compound  symmetry  case  functional  remark  net magnetization [μ_B/atom]
Fe2NiAs  I-4  (110) surface, 12.9 Å film  optB88-vdW  -  1.15
Sr2CoPtO6  I4/m  -  PBEsol  -  0.29
monoclinic AgMnO₂  C2/m  (010) face, 8.6 Å film  TM  not the ground state  1.00
orthorhombic Eu₂CoRu₃Si₄  C222  -  PBEsol  -  1.35
Fe3Co2Ni  P3m1  (11-20) surface, 4.9 Å film  HISS  not the ground state  2.37
TaSiP  -  (100) surface slab, about 8 Å thick (on the ordered crystal's own axes), with V for the outermost Ta  mBEEF  -  0.13
Zr2O  -  (010) film, about 8 Å thick, with Ti for the outermost Zr  MS1  -  0.45
tetragonal ordered Fe₂Ga₀.₅Al₂.₅  P4/mmm  (110) face, 4.1 Å film  PBEsol+SOC  -  0.83
Ti2Mn2NiRuAl2  P-4m2  -  r2SCAN  -  0.47
trigonal CoAgAl₂  P3̄m1  (112̄0) face, 8.5 Å film  GAM  -  0.28
monoclinic CrRh₂Te₄  C2/m  (110) face, 7.5 Å film  HSE06  -  0.57
trigonal Pt₂PdNi₃  P3m1  (112̄0) face, 4.0 Å film  PBEsol  -  0.65